Computed values

According to r²SCAN, RbPuF6 [R-3, rhombohedral] has a NN Pu–F separation of 2.06 Å and a NN Rb–F separation of 2.95 Å.
According to r²SCAN, Ir4Al8B [I41/acd, tetragonal] has a NN Ir–B separation of 2.16 Å and a NN Ir–Al separation of 2.57 Å.
At the r²SCAN level, LaNiZn2Ga [Imm2, orthorhombic] shows a NN Ni–Zn separation of 2.41 Å, a NN Ni–Ga separation of 2.43 Å and a NN La–Zn separation of 3.21 Å.
At the r²SCAN+rVV10 level, La2YCBi [P4/mmm] shows a NN Y–C separation of 2.45 Å, a NN La–C separation of 2.61 Å and a NN La–Bi separation of 3.58 Å.
According to r²SCAN, ZnIn [Pm-3m, cubic] has a NN Zn–In separation of 3.00 Å.
According to r²SCAN, RbPtUS3 [Cmcm, orthorhombic] has a NN Pt–S separation of 2.39 Å, a NN U–S separation of 2.70 Å and a NN Rb–S separation of 3.38 Å.
At the r²SCAN level, LaNi4Ge2 [I4/mcm] shows a nearest-neighbour Ni–Ni distance of 2.38 Å, a NN Ni–Ge separation of 2.45 Å and a NN La–Ni separation of 2.95 Å.
At the r²SCAN level, YPt2GeSi [P4/nmm] shows a NN Pt–Si separation of 2.41 Å, a NN Pt–Ge separation of 2.45 Å and a NN Y–Ge separation of 3.21 Å.
At the r²SCAN level, Hf8Ti2FeSb5 [I422, tetragonal] shows a NN Fe–Sb separation of 2.72 Å, a nearest-neighbour Ti–Ti distance of 2.72 Å, a NN Ti–Sb separation of 2.79 Å and a NN Hf–Fe separation of 2.83 Å.
At the r²SCAN level, La2CoSi [P21/m] shows a NN Co–Si separation of 2.33 Å and a NN La–Co separation of 2.67 Å.
At the r²SCAN level, Zr-umbite (K2ZrSi3O9·H2O) shows a NN H–O separation of 0.98 Å, a NN Si–O separation of 1.60 Å, a NN Zr–O separation of 2.05 Å and a NN K–O separation of 2.70 Å.
According to r²SCAN, Na2NiVS4 [P-1, triclinic] has a NN V–S separation of 2.15 Å, a NN Ni–S separation of 2.22 Å and a NN Na–S separation of 2.82 Å.
According to r²SCAN+U, SrCeTi2O6 [I-42m, tetragonal] has a NN Ti–O separation of 1.98 Å, a NN Ce–O separation of 2.49 Å and a NN Sr–O separation of 2.58 Å.
At the r²SCAN level, La2RuCu [Amm2, orthorhombic] shows a NN Ru–Cu separation of 2.71 Å, a NN La–Cu separation of 2.99 Å and a NN La–Ru separation of 2.99 Å.
According to r²SCAN, TaZnAl2 [I4/mmm] has a nearest-neighbour Al–Al distance of 2.69 Å and a NN Ta–Zn separation of 2.69 Å.
According to r²SCAN+rVV10, Ce6US12 [R-3, rhombohedral] has a NN U–S separation of 2.61 Å and a NN Ce–S separation of 2.77 Å.